Q: What does HSE06//r²SCAN+rVV10 give for a single N adatom on bare GaAs(110) (remark: the same calculation in r2SCAN+rVV10 missed its lab check on barriers; the adatom is metastable, as it's lower once it enters or rearranges the surface; it may sink or react before it hops)?
A: The hopping diffusion barrier in the easiest direction is 1.369 eV and the hopping diffusion barrier in the second easiest direction is 2.230 eV.

Q: What does r2SCAN give for an O atom (bonded to 2 In and 1 Ga; 3.88 Å from the defect) at interstitial H (charge +1; as a hydroxyl; nearest metals In at 2.5 Å, In at 2.5 Å, In at 2.6 Å, In at 2.9 Å and Ga at 3.0 Å) in a-InGaO (In:Ga = 2:1) (remark: such values missed their lab check; a learned potential made the glass)?
A: The quadrupole coupling C_Q of ¹⁷O is 5.51 MHz and the field-gradient asymmetry η is 0.61.

Q: What does rev-vdW-DF2 give for an ordered monolayer of the alcohol C12H26O (R-OH → RO* + ½ H2, R = dodecyl) on bare (110)-oriented RuAl surface (remark: not checked against measurements; r2SCAN+rVV10's magnetism here may be an artefact; a small difference, which magnifies errors)?
A: The reaction energy per added molecule (on going from 3.19 to 3.99 per nm², negative if favourable) is -2.4 eV and the reaction energy per added molecule (on going from 3.99 to 5.32 per nm², negative if favourable) is -1.5 eV.

Q: What does harmonic transition-state theory on r²SCAN+rVV10//rev-vdW-DF2 give for the reaction IrCp(CO)2* → IrCp(CO)* + CO* on Ir(111) precovered with 3.7 NH per nm² (1.61 nm² surface supercell) (remark: the same calculation in rev-vdW-DF2 missed its lab check on clean surfaces' barriers; an adsorbate's ring lies on the surface, and has nearly left its metal; the layer has a lower arrangement that the search missed; the search may have missed a lower arrangement of the layer; may be too fast, as any rise to the separated fragments isn't counted)?
A: The log10 of the forward rate constant in s⁻¹ (200 °C) is 8.1, the log10 of the forward rate constant in s⁻¹ (300 °C) is 8.9 and the log10 of the forward rate constant in s⁻¹ (400 °C) is 9.5.